formula	symmetry	case	functional	result	experiment
rock salt silver monochloride	-	-	r²SCAN+D3(BJ)	G_Hill 8.38 GPa; aggregate Young's modulus Y (VRH) 23.95 GPa; C11 81.92 GPa; C12 42.47 GPa; C44 4.32 GPa	shear modulus = 8.1 GPa (rock salt, 300 K, Hill average of single-crystal constants, ultrasonic pulse), Young's modulus = 19.99 GPa (single crystal), C11 = 60.1 GPa (NaCl type, single crystal, 298 K), C12 = 36.2 GPa (single crystal, 293 K, ultrasonic), C44 = 6.2 GPa (295 K)
cubic Cr1 Pt1 Ti2	Fm-3m	constrained to the Ti2MoPt lattice	PET-OMat-S (machine-learned potential)	G_Hill 64.11 GPa; aggregate Young's modulus Y (VRH) 167.2 GPa; C11 237.5 GPa; C12 94.05 GPa; C44 59.49 GPa; VRH Poisson's ratio 0.304	-
rhombohedral Mo1 Na2 O6 Re1	R-3	-	MACE-MPA-0 (machine-learned potential)	G_Hill 42.93 GPa; aggregate Young's modulus Y (VRH) 114.8 GPa; C11 202.6 GPa; C12 77.14 GPa; C13 83.09 GPa; C33 164.9 GPa	-
Ni4MnCu3	I4/mmm	-	MACE-MPA-0 (machine-learned potential)	G_Hill 74.51 GPa; aggregate Young's modulus Y (VRH) 193.3 GPa; C11 281.3 GPa; C12 59.80 GPa; C13 133.3 GPa; C33 215.2 GPa	-